First-principles data

compound  symmetry  functional  net spin magnetic moment including spin–orbit interaction [μB per formula unit]
La5O12Sn2  C2/m  r2SCAN meta-GGA  0.98
AuGe2La2Zn  Pmm2  r2SCAN meta-GGA  0.15
Ba6PtSb2  P-62m  r2SCAN+rVV10  0.88
PtY4  I-42d  r2SCAN meta-GGA  1.09